Computed values

According to LDA, a neutral O vacancy (site 4 of 4) in Hf3GeO8 (P2/m) (24-atom cell, from the pure elements) (remark: doubtful: it includes the strain energy of another functional's geometry) has a formation energy of 7.75 eV.
At the r²SCAN level, Co_Ni[0] (site 1 of 4) in tetragonal IrCoNi₄Al₆ (I4mm, #107) (vs. pure elements, 24 atoms/cell) shows a formation energy of 0.08 eV.
According to revTPSS, V_Zr[0] in hexagonal CaZr₂Zn₆ (P6/mmm, #191) (vs. pure elements, 27 atoms/cell) (remark: doubtful: it includes the strain energy of another functional's geometry) has a formation energy of 3.34 eV.
At the rev-vdW-DF2 level, V_As[0] (next to 4 Ga) in orthorhombic In₃Ga₂As₂Sb₃ (Imm2, #44) (vs. pure elements, 30 atoms/cell) (remark: doubtful: it includes the strain energy of another functional's geometry) shows a formation energy of 2.22 eV.
At the r²SCAN level, Oᵢ[0] in orthorhombic Y₂In₅Sn (Pbam, #55) (vs. pure elements, 32 atoms/cell) shows a formation energy of -2.39 eV.
At the r²SCAN level, V_O[0] (next to 2 Nb and 1 Zr) in monoclinic ZrNbNO₃ (P2₁, #4) (vs. pure elements, 24 atoms/cell) shows a formation energy of 5.79 eV.
At the GGA-PBEsol level, a neutral Te-on-Hg antisite in CsRbHgTe (F-43m) (32-atom cell, from the pure elements) shows a formation energy of 0.85 eV.
At the AM05 level, a neutral K-on-Sr antisite (site 2 of 2) in KSr2InBr6 (R3) (30-atom cell, from the pure elements) (remark: doubtful: it includes the strain energy of another functional's geometry) shows a formation energy of 2.52 eV.